First-principles data

Ca₃AlAs₃ (001) (Pnma) | r²SCAN+rVV10 | ΔE_O* (functional used in this run) -0.35 eV
Na₃CuNb₂Sb₂O₁₂ (001) (P1̄) | DFT-r2SCAN | ΔE_O* (functional used in this run) 3.25 eV